Computed values

[rev-vdW-DF2//r2SCAN+rVV10] Ti(NEtMe)4 adsorbed on hydroxylated α-Al2O3(0001), with 15.3 bridging OH per nm², molecular adsorption, coverage 0.73 nm⁻² (remark: not checked against measurements): Ead (negative values indicate attraction to the surface) = -0.84 eV
[hybrid DFT (HSE06)] polar Pca2₁ phase of ZrO2 with 18.8 cat.% Lu and compensating vacancies on 4.69% of O sites, no applied stress, one SQS realization with cell contents Zr26Lu6O61 (remark: not checked against measurements; the polar phase is strongly distorted): one third of the trace of the optical dielectric tensor = 4.46
[r2SCAN+rVV10] AlCl3 adsorbed on a β-Si3N4(0001) surface terminated with 6.0 NH2 nm⁻² and 6.0 NH nm⁻², molecular adsorption, coverage 0.67 nm⁻² (remark: not checked against measurements): E(adsorbate/surface) − E(surface) − ½E(Al2Cl6) = -1.68 eV
[HSE06 on r2SCAN+rVV10 geometries] wurtzite GaN in which Zn replaces 12.5% of the cations and 4.17% of the N sites are left vacant for charge compensation, stress-free, single Ga42Zn6N46 special quasirandom structure, lowest-barrier path found without constraints for polarization reversal in 48 formula units: theoretical band gap (at the transition state) = 1.55 eV